First-principles data

La$_3$Tl$_3$Se$_2$STe$_3$ in No. 8
functional: DFT-PBEsol
lattice parameter a: 7.701 angstrom
lattice constant b: 13.34 angstrom
length of lattice vector c: 8.111 angstrom
density: 6.735 g/cm3
average nearest-neighbor distance: 3.073 angstrom
∠(a, c) of the conventional cell: 108.5 deg

Pt$_6$InGe in No. 121
functional: MACE-MPA-0 (machine-learned potential)
lowest q = 0 optical phonon frequency ν$_{opt}$ (minus sign if imaginary): 21.48 cm-1

CuSO$_4$ in No. 82
functional: hybrid DFT (HSE06)
maximum local spin moment: 0.804 μB
experimental value: CuSO4 (CuSO4 type, Pnma): ordered moment 0.8 μB (for Cu, neutron diffraction)

TaWMo2S8 in P3m1
functional: vdW-DF-cx
calculated band-gap energy: 0.0 eV

L12 TaCo$_3$ in No. 221, +0.8% biaxial strain in the (111) plane
functional: PET-MAD-S 1.6 (machine-learned potential)
E(ε) − E(0): 2.482 meV/atom
average in-plane stress (tensile positive): 4.183 GPa

HfZrMoAu in No. 216
functional: DFT (r2SCAN)
density: 12.43 g/cm3
average nearest-neighbor distance: 2.901 angstrom
lattice parameter a: 6.700 angstrom
mean distance between the gold site and the 8 closest atoms: 2.901 angstrom

BaCaLi$_2$P$_2$ in No. 164
functional: PET-MAD-S 1.6 (machine-learned potential)
remark: without LO-TO splitting
top zone-centre optical mode: 407 cm-1

Sc$_3$ZrSn$_2$ in No. 115
functional: DFT-PBEsol
E$_f$: -0.6 eV per atom

InGa$_3$NP$_2$As in No. 25, +3% biaxial strain in the (001) plane
functional: DFT (r2SCAN)
longest Ga bond length in the first coordination shell: 2.435 angstrom
lattice strain perpendicular to the (001) planes: -3.087 %

Ag2Ga2SSe3 in C2
functional: PET-OMat-S (machine-learned potential)
E$_f$: -0.5 eV per atom

Fe$_6$BSi$_2$ in No. 189
functional: hybrid DFT (HSE06)
mean atomic volume: 11 Å3/atom

ZrPd$_2$ in No. 70
functional: DFT-PBEsol
ρ(300 K): 26 micro-ohm cm

ZrS2 in P63mc, +2% uniaxial strain along [11-20]
functional: r2SCAN+D3(BJ)
lowest q = 0 optical phonon frequency ν$_{opt}$ (minus sign if imaginary): 23.15 cm-1

CsKCdS2 in P3m1
functional: DFT (r2SCAN)
E$_f$: -1.0 eV per atom

ScIn2AlN4 in R3m, +1% biaxial strain in the (0001) plane
functional: PET-MAD-S 1.6+D3(BJ) (machine-learned potential)
mean atomic volume: 11 Å3/atom

Cs$_2$Y$_2$S$_3$Te in No. 156, -3% biaxial strain in the (0001) plane
functional: DFT (r2SCAN)
E(ε) − E(0): 15.80 meV/atom
average in-plane stress (tensile positive): -2.799 GPa